Computed values

Task: estimate the r²SCAN result for the Ba4CeMn3(PO4)8 (001) surface [C2/m] (remark: may be polar).
Answer: specific surface energy 0.71 J m-2

Task: estimate the r²SCAN result for the Hf6In3C4 (0001) surface [P-6m2].
Answer: specific surface energy 0.77 J m-2

Task: estimate the r²SCAN result for the Co7NiSi16 (111) surface [Fm-3m] (no spin).
Answer: specific surface energy 1.66 J m-2

Q: What does r²SCAN give for the (110) surface of CaHfO3 [Im-3]?
A: The specific surface energy is 1.36 J m-2.